Simulation summary

Zn2TeS [P-4m2] / r2SCAN+rVV10 / net moment: 0.00 μB/atom
La2Cr2B3 [R-3m] / r²SCAN / net moment: 0.00 μB/atom
LiCaNdF6 [P3] / r2SCAN0 (remark: 4f moments left out) / net moment: 0.00 μB/atom
Be4N2Se [Fd-3m] / r²SCAN / net moment: 0.00 μB/atom
ScHf2N [P63/mmc] / r²SCAN / net moment: 0.00 μB/atom
Nd2Fe3CoSi4 [P4/nmm] / r²SCAN (remark: 4f moments left out; the magnetic order is undecided) / net moment: 0.78 μB/atom
Sr3IrO5 [P4/mbm] / r²SCAN (remark: the magnetic order is undecided) / net moment: 0.00 μB/atom
MnAlN2 [I-42d] / r²SCAN (remark: the magnetic order is undecided) / net moment: 0.00 μB/atom
CaAl2HfO6 [P4/mmm] / r²SCAN / net moment: 0.00 μB/atom
ScTa2Os5B2 [P4/mbm] / r²SCAN / net moment: 0.00 μB/atom
Zr2Ti6Mn6Fe9Be [R-3m] / r²SCAN / net moment: 1.06 μB/atom
Co3In3P4 [P1] / r2SCAN+rVV10 (remark: the magnetic order is undecided) / net moment: 0.03 μB/atom
Li2Sc3Cr3O6(CO3)4 [P-1] / r²SCAN (remark: the magnetic order is undecided) / net moment: 0.00 μB/atom
AuSn2SiAs3 [P-1] / r2SCAN+rVV10 / net moment: 0.00 μB/atom
CsCl-type CsI / r²SCAN / net moment: 0.00 μB/atom
BeWO3 [P21/c] / r²SCAN / net moment: 0.00 μB/atom
NaAgCuAuS2 [P21/c] / r²SCAN / net moment: 0.00 μB/atom
Cs4SiBr3 [I-43m] / r²SCAN / net moment: 0.00 μB/atom
Sr3Y2P4 [Pnma] / r²SCAN / net moment: 0.00 μB/atom
PbTaS2 [P63/mmc] / r2SCAN+rVV10 / net moment: 0.00 μB/atom
MgCoN [Pnma] / GGA-PBEsol / net moment: 0.00 μB/atom
Y12Fe2Ru3Pb [Immm] / r²SCAN / net moment: 0.20 μB/atom
ScSi2O6 [C2/c] / r²SCAN (remark: the magnetic order is undecided) / net moment: 0.06 μB/atom
MnRhGe [P63/mmc] / r²SCAN / net moment: 1.33 μB/atom